{"formula": "V2CS2", "sg": "R-3m", "case": "As substituting for S, 1 in 14", "xc": "rVV10", "substitutional energy [eV]": 1.3}
{"formula": "WSeTe", "sg": "C2/m, no. 12", "case": "2D slab, 2 layers", "xc": "r2SCAN+D3(BJ)", "electron work function [eV]": 4.7}
{"formula": "rock-salt potassium hydride", "case": "neutral hydrogen vacancy defect (VH), 32-atom cell, H-rich", "xc": "MACE-MPA-0 (machine-learned potential)", "defect formation energy [eV]": 0.8}
{"formula": "Fe2Zr3Si4", "sg": "C2/m", "case": "Hf substituting for Zr (13-fold site), 1 in 9", "xc": "GGA-PBEsol", "mean density of states in a window of roughly ±0.4 eV centred on E_F [states/eV per atom]": 0.561}
{"formula": "WNb₆CN₆", "sg": "P3m1, no. 156", "xc": "HSE", "mean density of states in a window of roughly ±0.4 eV centred on E_F [states/eV per atom]": 0.092, "arithmetic mean of the Voigt and Reuss shear moduli [GPa]": 249.5, "aggregate Young's modulus Y (VRH) [GPa]": 607.5, "elastic constant C11 [GPa]": 653.6, "elastic constant C12 [GPa]": 236.1, "elastic constant C13 [GPa]": 143.9}
{"formula": "In2SnMoO8", "sg": "Cmmm", "case": "neutral In vacancy, 24-atom cell", "xc": "TASK", "calculated largest gap near E_F [eV]": 0.954, "calculated occupied-unoccupied gap [eV]": 0.515}
{"formula": "Ba2ZnAgPb2", "sg": "C2/m", "xc": "GAM", "remark": "doubtful: it includes the strain energy of another functional's geometry", "formation energy from the elements [eV per atom]": 0.0}
{"formula": "Cu₉LaSr₂", "sg": "C2/m, no. 12", "case": "neutral copper vacancy defect (VCu) (site 3 of 3), 36-atom cell, from the pure elements", "xc": "GGA-PBEsol", "defect formation energy [eV]": 1.0}